First-principles data

Crystal & Symmetry & System & Theory & Remark & Result \\
\hline
third intermediate in the aqueous oxidation of the Ge-Si bond of Ge(SiH3)(OH)2-SiH3 (a cluster model of SiGe) by H2O2 with HF & - & 3 further explicit waters, etchant at 1 mol/L, its parts already together, multistep oxidation; at this point: with the bond broken and nothing in its place & B3LYP-D4/C-PCM & - & length of the Ge–Si bond to the leaving group 3.200 Å \\
[InF(H2O)5]²⁺ + F⁻ = [InF2(H2O)4]⁺ + H2O in aqueous solution & - & - & PBE0-D3(BJ)/SMD//B3LYP-D4 with no outer waters & the same calculation in ωB97M-V/SMD missed its lab check; the method's mean absolute error on like measurements is 8.8 log units; a structure keeps a stray imaginary mode & log K for binding at 25 °C 18.2 \\
free-standing Hf0.5Zr0.5O2 slab (parent phase: polar orthorhombic Pca21, orientation: (110), cation layers: 8) & - & [001] polar axis, layer-by-layer Hf/Zr ordering, biaxial strain ε = -3%, adsorbate-free & HSE06 on r2SCAN+rVV10 geometries & this method missed its lab check; it may have no barrier to the lower form; only metastable; the k-mesh can miss a band edge & mean bulk-based ionization potential (IP) of the top and bottom surfaces 6.82 eV \\
[RhCl6]³⁻ anion in water & - & octahedral coordination, spin singlet & ωB97M-V/SMD//B3LYP-D4 with no outer waters & - & HOMO energy -8.607 eV; E_LUMO (possibly a diffuse state) 0.343 eV; implicit-solvent free energy of solvation -1500.6 kJ/mol; dipole moment in the center-of-mass frame 0.00 D \\
monoclinic ZrO2 & P21/c & interstitial F next to interstitial H, charge -1, spin 1/2, about C1 symmetry, nucleus: H with 1 O at 0.97 Å and 1 Zr at 2.43 Å, part of the defect, 2.43 Å from the atom with the most spin & DD-PBE0 on HSE06 geometries & this charge is never the stable one & isotropic hyperfine constant a of the ¹H nucleus 10.1 MHz; ¹H anisotropic hyperfine constant b (A∥ = a + 2b) 2.25 MHz; atomic spin population (Voronoi partitioning) 0.013 electrons \\
atomic W adlayer on tungsten (110) & - & simulation cell of 1.14 nm² in the surface plane & r2SCAN+rVV10//rev-vdW-DF2 & not checked against measurements; lies above a mixture of thinner and denser layers in rev-vdW-DF2 & adsorbate formation energy averaged over the layer, 3.5 nm⁻², taking W(s) as the zero of energy for W 0.99 eV; adsorbate formation energy averaged over the layer, 5.3 nm⁻², taking W(s) as the zero of energy for W 0.89 eV; adsorbate formation energy averaged over the layer, 7.0 nm⁻², taking W(s) as the zero of energy for W 0.62 eV; adsorbate formation energy averaged over the layer, 8.8 nm⁻², taking W(s) as the zero of energy for W 0.56 eV; adsorbate formation energy averaged over the layer, 10.5 nm⁻², taking W(s) as the zero of energy for W 0.37 eV; adsorbate formation energy averaged over the layer, 12.3 nm⁻², taking W(s) as the zero of energy for W 0.23 eV \\
In2Pt & Fm-3m & r2SCAN lattice parameters and atomic positions & r2SCAN & - & G/A (ballistic) across (001) 0.798 ×10¹⁵ S/m²; G/A (ballistic) across (110) 0.764 ×10¹⁵ S/m²; G/A (ballistic) across (111) 0.803 ×10¹⁵ S/m² \\
F-terminated monoclinic HfO2(001) (7.6 bridging F/nm²) & - & - & r2SCAN ΔSCF on r2SCAN+rVV10 geometries & its lab check passed, but had no case like this; one of several forms of this termination; the surface is metastable, as it has a lower form; its calibration, in a metal, may not carry over & vacuum-referenced Hf 4f7/2 XPS binding energy of the interior component at a depth of roughly 5 Å (calibrated to a single measured peak) 22.56 eV \\
ordered Si0.5Ge0.5 & F-43m & struck Ge lattice atom, 144-atom simulation box at 0 K, 4 bonded Si neighbours, impulse along [0.75 0.4 1] at 54° to the direction towards one of them, Ge atom 3.7 Å forward along the recoil axis and 1.3 Å off it & r2SCAN molecular dynamics & - & maximum PKA displacement at a recoil energy of 20.6 eV 5.67 Å; maximum PKA displacement at a recoil energy of 22.6 eV 5.84 Å; maximum PKA displacement at a recoil energy of 24.8 eV 7.63 Å \\
wurtzite-type GaN with indium substituted on 16.7% of the cation sites & - & (0001) film, -3% biaxial strain, one Ga40In8N48 SQS & r2SCAN+rVV10 & not checked against measurements & a-axis lattice parameter 3.139 Å; c lattice parameter 5.348 Å \\
reaction Ru(EtCp)2(g) + 1/2 [AlH(CH3)2]3(g) → RuAl(s) + 1/2 Al(CH3)3(g) + 2 cyclo[C(CHCH3)CHCHCHCH](g) + H2(g) + 3/2 CH4(g) & - & - & ωB97M(2) with measured sublimation enthalpies and rev-vdW-DF2's formation energy of the solid & the same calculation in ωB97M-V missed its lab check & Δ_rH(298 K) 1.75 eV \\
amorphous phase of In-Ga-Zn-O with 3:1:2 cation stoichiometry & - & In atom (neighbours O at 2.09, 2.17, 2.25 and 2.31 Å; H at 2.09 Å; nearest metal In at 2.94 Å; 1.97 Å from the defect) with the most spin in its sphere at an O vacancy holding one H (charge 0; as H on metal; the missing O was bonded to 3 In and 1 Ga; nearest metals In at 2.0 Å, Ga at 2.1 Å, In at 2.2 Å, In at 2.3 Å and Zn at 3.2 Å) & LAK on r2SCAN geometries & a learned potential made the glass; it may ionize in a larger cell; this form is never the stable one in HSE06 & spin-up minus spin-down s-electron count in the atomic PAW sphere 0.080 electrons; atomic p spin population (PAW sphere) 0.060 electrons; n_d↑ − n_d↓ in the atom's PAW sphere 0.008 electrons \\
reaction Ru(C2H5)Cp(CO)2(g) + 7 O2(g) → Ru(s) + 7 CO2(g) + 2 CO(g) + 5 H2(g) & - & - & ωB97M(2) with measured sublimation enthalpies & the same calculation in ωB97M-V missed its lab check & Δ_rH(298 K) -27.67 eV \\
MoOCl4* + SiH3* -> MoOCl3* + SiH3Cl* on Si-terminated Mo5Si3 (110) & - & - & rev-vdW-DF2 & further bonds break past the saddle & Mo-Cl bond length in the transition state (breaking bond) 3.54 Å; length of the forming Cl-Si bond in the transition state 2.57 Å; absolute value of the transition-state imaginary frequency, frozen slab 48 1/cm; net Bader charge of the adsorbate at the transition state -2.33 e; zero-point vibrational energy correction to the forward reaction barrier -0.01 eV \\
amorphous SiO2 with 4.1 OH per nm² & - & reaction O-H* + Hf(NMe2)4 → O-Hf(NMe2)3* + HNMe2 (Hf(NMe2)4 = tetrakis(dimethylamido)hafnium) at a full inhibitor layer of butyl(dimethylamino)dimethylsilane (bound by SiMe2(nBu)(NMe2) + H* → SiC6H15* + C2H7N; 2.1 per nm²), 1.45 nm² cell, gas at 10 Pa & transition-state theory on r2SCAN+rVV10 & not checked against measurements; one patch of a glass that a learned potential made; the slab has a lower form; with estimated vibrations & E_a,des of the gaseous product at 250 °C (Arrhenius) 0.42 eV; log10 of the pre-exponential of the product desorption step in s⁻¹ at 250 °C 16.8; log10 of the first-order rate constant for desorption of the gaseous product in s⁻¹ at 250 °C 12.8 \\
removal of one neutral fluorine atom from gaseous SiFBr3⁻ to leave SiBr3⁻ & - & - & ωB97M-V//ωB97X-D3(BJ) & not checked against measurements & energy of dissociation at 0 K 4.28 eV \\